monoclinic HfO₂, Lu_Hf–Ti_Hf pair, charge +2, spin 3/2, about C1 symmetry, nucleus: Lu with 7 O at 2.14 to 2.29 Å, part of the defect, 3.89 Å from the atom with the most spin | HSE06 hybrid DFT (remark: the isotropic part lacks core polarization) | ¹⁷⁵Lu isotropic hyperfine coupling constant A_iso -13.1 MHz | anisotropic ¹⁷⁵Lu hyperfine constant b (A∥ = a + 2b) -0.38 MHz